crystal & system & method & remark & reaction threshold energy from thermochemistry at 0 K [eV] \\
\hline
gas-phase ion-pair formation e⁻ + ZrCl3(OSiMe3) → ZrCl3⁻ + OSiMe3⁺ (rearranged) + e⁻ & - & PBE0-D3(BJ)//ωB97X-D3(BJ) & not checked against measurements; a ground state's spin is unsure & 10.41 \\
the gas-phase dissociative ionization e⁻ + Ru(acac)2(CO)2 → Ru(acac)2(CO) + CO⁺ + 2 e⁻ & acac: acetylacetonato & r²SCAN-D4//ωB97X-D3(BJ) & not checked against measurements & 15.85 \\
electron-induced loss of a singly charged bromine cation from gas-phase PtBr(CO)2 leaving neutral Pt(CO)2 and 2 free electrons & - & CCSD(T)//ωB97X-D3(BJ) & not checked against measurements & 13.18 \\
the gas-phase dissociative electron attachment e⁻ + GaBr3(py) → GaBr2(py) + Br⁻ & py: pyridine & ωB97M-V//ωB97X-D3(BJ) & not checked against measurements & 0.54 \\
electron-impact fragmentation of GaFBr gas into the cation GaBr⁺ and the atomic anion F⁻ & - & CCSD(T)//ωB97X-D3(BJ) & not checked against measurements & 9.42 \\
dissociative ionization of gas-phase MoO2Cl by electron impact to give MoOCl⁺ + O + 2e⁻ & - & CCSD(T)//ωB97X-D3(BJ) & not checked against measurements; some of this molecule's thresholds have a large triples correction & 14.67 \\
gas-phase electron-impact dissociative ionization InO(OH) + e⁻ → InO⁺ (weakly bound complex) + OH + 2e⁻ & - & ωB97M-V//ωB97X-D3(BJ) & not checked against measurements & 11.78 \\
gas-phase ion-pair formation e⁻ + CrMe → Cr⁺ + CH3⁻ + e⁻ & - & ωB97M-V//ωB97X-D3(BJ) & not checked against measurements & 8.69 \\
gas-phase dissociative electron attachment e⁻ + TiCl3(OtBu) → TiCl3 + OtBu⁻ & - & ωB97M-V//ωB97X-D3(BJ) & not checked against measurements & 2.25 \\
the gas-phase dissociative electron attachment e⁻ + Zn(allyl)Cl → ZnCl + allyl⁻ & - & r²SCAN-D4//ωB97X-D3(BJ) & not checked against measurements & 1.90 \\
the gas-phase dissociative ionization e⁻ + YCp3 → YCp2 + Cp⁺ + 2 e⁻ & - & r²SCAN-D4//ωB97X-D3(BJ) & not checked against measurements & 12.08 \\
dissociative electron ionisation of an isolated LaCl2(SH) molecule into LaCl2⁺, neutral SH and 2 outgoing electrons & - & PBE0-D3(BJ)//ωB97X-D3(BJ) & not checked against measurements & 9.87 \\
gas-phase electron-impact dissociative ionization CoF(NH2) + e⁻ → NH2⁺ + CoF + 2e⁻ & - & r²SCAN-D4//ωB97X-D3(BJ) & not checked against measurements; an electronic state is unsure; a ground state's spin is unsure & 14.67 \\
gas-phase dissociative ionization e⁻ + Rh(MeCp)(CO) → Rh(MeCp) + CO⁺ + 2 e⁻ & - & PBE0-D3(BJ)//ωB97X-D3(BJ) & not checked against measurements; a ground state's spin is unsure & 16.09 \\
dissociative electron ionisation of an isolated Ta(SiCl3)Cl4 molecule into TaCl4⁺, neutral SiCl3 and 2 outgoing electrons & - & B2GP-PLYP-D3(BJ)//ωB97X-D3(BJ) & not checked against measurements & 9.22 \\
the gas-phase dissociative ionization e⁻ + NbI5 → NbI4 + I⁺ + 2 e⁻ & - & B2GP-PLYP-D3(BJ)//ωB97X-D3(BJ) & not checked against measurements; includes a large, rough spin-orbit shift & 12.01 \\
gas-phase ion-pair formation e⁻ + GaMe2(OCH2CF3) → GaMe2⁺ + OCH2CF3⁻ + e⁻ & - & B2GP-PLYP-D3(BJ)//ωB97X-D3(BJ) & not checked against measurements & 7.77 \\
gas-phase dissociative electron attachment e⁻ + c-C4H2F4 → C4HF4⁻ (SMILES FC1(F)[C]=CC1(F)F) + H & parent molecule: 3,3,4,4-tetrafluorocyclobutene & PBE0-D3(BJ)//ωB97X-D3(BJ) & not checked against measurements & 2.34 \\
gas-phase ion-pair formation e⁻ + TaCl4(OSiMe3) → TaCl3(OSiMe3)⁺ + Cl⁻ + e⁻ & - & r²SCAN-D4//ωB97X-D3(BJ) & not checked against measurements & 6.54 \\
electron-induced loss of a singly charged iodine cation from gas-phase ZrI4 leaving neutral ZrI3 and 2 free electrons & - & B2GP-PLYP-D3(BJ)//ωB97X-D3(BJ) & not checked against measurements; includes a large, rough spin-orbit shift & 13.91 \\
the gas-phase ion-pair formation e⁻ + MoO(NH2)2 → MoO(NH2)⁺ + NH2⁻ + e⁻ & - & B2GP-PLYP-D3(BJ)//ωB97X-D3(BJ) & not checked against measurements; a ground state's spin is unsure & 10.61 \\
gas-phase DEA reaction Ga(SiCl3)Cl2 + e⁻ → Ga(SiCl3)Cl + Cl⁻ & - & PBE0-D3(BJ)//ωB97X-D3(BJ) & not checked against measurements & 0.61 \\
the gas-phase dissociative ionization e⁻ + PCl2(NHtBu) → PCl(NHtBu) + Cl⁺ + 2 e⁻ & - & B2GP-PLYP-D3(BJ)//ωB97X-D3(BJ) & not checked against measurements & 16.28 \\
the gas-phase ion-pair formation e⁻ + RuCl2Br2 → RuCl2Br⁺ + Br⁻ + e⁻ & - & CCSD(T)//ωB97X-D3(BJ) & not checked against measurements; some of this molecule's thresholds have a large triples correction; a ground state's spin is unsure & 8.04 \\
H⁻ formation via the gas-phase ion-pair process NbH + e → H⁻ + Nb⁺ + e & - & ωB97M-V//ωB97X-D3(BJ) & not checked against measurements; an atom's spin-orbit lowering may be too small & 8.49 \\
the gas-phase dissociative ionization e⁻ + VOCl → VO⁺ + Cl + 2 e⁻ & - & ωB97M-V//ωB97X-D3(BJ) & not checked against measurements & 11.73 \\
gas-phase dissociative electron attachment e⁻ + ZnCl(OiPr) → Zn(OiPr) + Cl⁻ & - & ωB97M-V//ωB97X-D3(BJ) & not checked against measurements & 0.92 \\
the gas-phase dissociative electron attachment e⁻ + Hf(CH2tBu)Cl3 → Hf(CH2tBu)Cl2⁻ + Cl & - & B2GP-PLYP-D3(BJ)//ωB97X-D3(BJ) & not checked against measurements & 4.37 \\
gas-phase ion-pair formation e⁻ + PhPO3H2 → C6H6O3P⁺ (SMILES [O]P(=O)(O)c1ccccc1) + H⁻ + e⁻ & parent molecule: phenylphosphonic acid & ωB97M-V//ωB97X-D3(BJ) & not checked against measurements; a ground state's spin is unsure & 13.60 \\
gas-phase dissociative ionization e⁻ + NHSiMe3 → (CH3)3SiN + H⁺ + 2 e⁻ & parent molecule: trimethylsilylaminyl radical & PBE0-D3(BJ)//ωB97X-D3(BJ) & not checked against measurements & 17.64 \\
gas-phase dissociative electron attachment e⁻ + PH2(tBu) → PH(tBu)⁻ + H & - & ωB97M-V//ωB97X-D3(BJ) & not checked against measurements & 2.38 \\
PF3⁻ formation via Cu atom loss upon electron attachment to gas-phase Cu(PF3) & - & ωB97M-V//ωB97X-D3(BJ) & not checked against measurements & 0.62 \\